First-principles data

r2SCAN+rVV10 gives Sn3AlInN4 (Pm, #6) a density of 5.12 g/cm^3, an E_hull (compound itself excluded from the hull) of 86 meV per atom, a cohesive energy of 4.33 eV/atom and a DOS(E_F) of 0.18 per eV per atom.

r2SCAN+U predicts that Co2GeO5 (Pnnm) has a density of 4.85 g/cm^3 and an E_hull (compound itself excluded from the hull) of 139 meV per atom.